TiMo3S4Se4 in No. 25, V_Se (q = 0) (next to 1 Mo and 2 Ti), 24 atoms/cell; r2SCAN+rVV10; average outward displacement of the defect's nearest neighbors: 0.197 Å; maximum host-atom displacement: 0.380 Å
Al6PAs5 in No. 8, V_As (q = 0) (site 1 of 5), 24 atoms/cell; DFT-LDA; average outward displacement of the defect's nearest neighbors: -0.164 Å; maximum host-atom displacement: 0.449 Å
MgZnO2 in No. 164, Mg_Zn (q = 0) (site 1 of 2), 48 atoms/cell; GGA-PBEsol; average outward displacement of the defect's nearest neighbors: -0.021 Å; maximum host-atom displacement: 0.026 Å
Mo2SSeTe2 in No. 156, Te_S (q = 0), 24 atoms/cell; PBE+D3(BJ); average outward displacement of the defect's nearest neighbors: 0.091 Å; maximum host-atom displacement: 0.092 Å
MgScGaO4 in No. 74, V_O (q = 0) (next to 2 Ga, 1 Mg and 1 Sc), 28 atoms/cell; r²SCAN; average outward displacement of the defect's nearest neighbors: -0.012 Å; maximum host-atom displacement: 0.691 Å
alpha-quartz GeO2 in P3121, neutral Ge vacancy, 27-atom cell; GGA-PBEsol; average outward displacement of the defect's nearest neighbors: -0.210 Å; maximum host-atom displacement: 0.625 Å
Ta in Im-3m, neutral Ta vacancy, 32-atom cell; r²SCAN; average outward displacement of the defect's nearest neighbors: -0.166 Å; maximum host-atom displacement: 0.166 Å
Al3AsSb2 in No. 156, Sb_As (q = 0) (site 2 of 2), 48 atoms/cell; GGA-PBE; average outward displacement of the defect's nearest neighbors: 0.127 Å; maximum host-atom displacement: 0.173 Å
Al4TeSeS2 in P3m1, neutral Al vacancy (site 2 of 4), 32-atom cell; PBE+D3(BJ); average outward displacement of the defect's nearest neighbors: 0.042 Å; maximum host-atom displacement: 0.496 Å
Ga3AlAs2Bi2 in No. 156, Ga_Al (q = 0), 32 atoms/cell; GGA-PBE; average outward displacement of the defect's nearest neighbors: 0.017 Å; maximum host-atom displacement: 0.020 Å
WGeSi in No. 107, V_Si (q = 0), 27 atoms/cell; GGA-PBE; average outward displacement of the defect's nearest neighbors: -0.014 Å; maximum host-atom displacement: 0.228 Å
Li5Cl4Br in No. 139, Br_Cl (q = 0) (site 1 of 2), 50 atoms/cell; GGA-PBEsol; average outward displacement of the defect's nearest neighbors: 0.084 Å; maximum host-atom displacement: 0.119 Å
GeC7 in No. 215, V_C (q = 0) (next to 3 C and 1 Ge), 64 atoms/cell; r²SCAN; average outward displacement of the defect's nearest neighbors: -0.076 Å; maximum host-atom displacement: 0.763 Å
W2Mo2S7Se in No. 156, V_Mo (q = 0) (site 1 of 2), 36 atoms/cell; r2SCAN+D3(BJ); average outward displacement of the defect's nearest neighbors: 0.066 Å; maximum host-atom displacement: 0.092 Å
Ga5AlN6 in No. 156, V_N (q = 0) (site 4 of 6), 48 atoms/cell; GGA-PBEsol; average outward displacement of the defect's nearest neighbors: -0.071 Å; maximum host-atom displacement: 0.099 Å
rocksalt ZnO, V_O (q = 0), 54 atoms/cell; GGA-PBEsol; average outward displacement of the defect's nearest neighbors: -0.067 Å; maximum host-atom displacement: 0.067 Å